3C-silicon carbide in F-43m, Ge(i) migration, path: the lowest for long-range travel, charge +4
functional: HSE06 hybrid DFT
remark: not checked against measurements
lowest eigenvalue of the saddle-point elastic dipole tensor relative to the orientation-averaged ground state (positive for lattice expansion): -4.8 eV
ΔP_2 (ΔP_1 ≤ ΔP_2 ≤ ΔP_3), principal values of the saddle-point elastic dipole minus the orientation-averaged ground-state dipole, positive = expansive: 6.6 eV
highest principal value of the activation elastic dipole tensor (saddle point minus orientation-averaged ground state, positive for expansion): 13.0 eV